DFT results

1. Cs₂Li₃GaO₄ (Ibam): r2SCAN magnitude of e²qQ/h at the Ga site 30.1 MHz, highest Ga NQR frequency 15.0 MHz, main component Vzz of the EFG tensor at O 5.89 ×10²¹ V/m², oxygen electric field gradient (EFG) asymmetry parameter 0.18, magnitude of e²qQ/h at the O site 3.65 MHz, highest O NQR frequency 1.09 MHz
2. PmCuMgSe₃ (P2₁/m): r2SCAN volume 22.2 A^3/atom